With r²SCAN, we obtain for CaYNi (Cmcm) a compression modulus of 38 GPa.

With r²SCAN+rVV10, we obtain for C16H14O2 (P21) an E_form of -0.09 eV/atom.

With r²SCAN+U, we obtain for MnO8SbV2 (Cmmm) a magnitude of the V quadrupole coupling constant of 6.06 MHz, a frequency of the uppermost V NQR line of 1.20 MHz, a zz component of the Sb electric-field-gradient tensor in its principal axis system of -7.90 ×10²¹ V/m², an asymmetry parameter of the electric field gradient at Sb of 0.43, a magnitude of the Sb quadrupole coupling constant of 104 MHz and a frequency of the uppermost Sb NQR line of 30.1 MHz.

Calculations on Cr9Ru4 (R-3m) with r²SCAN yield a Drude plasma frequency of 2.15 eV, a square root of the mean-square Fermi velocity of 1.44 ×10⁵ m/s, a figure of merit ρ0λ of 17.5 ×10⁻¹⁶ Ω m², a minimum unscreened plasma frequency of 1.75 eV, a maximum plasma energy ħω_p of 2.32 eV and a ρλ product along the best axis of 15.2 ×10⁻¹⁶ Ω m².

Calculations on Cs4H4O16S3Se (P1) with r²SCAN yield an E_form of -1.55 eV/atom.

Calculations on Ca2Cl2HgO2 (C2/m) with r²SCAN yield an elastic constant C46 of -4.7 GPa.

With r²SCAN, we obtain for B12LaSr (P4/mmm) a zz component of the Sr electric-field-gradient tensor in its principal axis system of 0.11 ×10²¹ V/m², an asymmetry parameter of the electric field gradient at Sr of 0.00, a magnitude of the Sr quadrupole coupling constant of 0.803 MHz, a frequency of the uppermost Sr NQR line of 0.134 MHz, a zz component of the La electric-field-gradient tensor in its principal axis system of 0.15 ×10²¹ V/m² and an asymmetry parameter of the electric field gradient at La of 0.00.

Calculations on As2CaCd2 (P-3m1) with r²SCAN yield an effective mass of conduction electrons within the a–b plane of 0.079 m0 and an effective mass of electrons along the crystallographic c axis of 0.20 m0.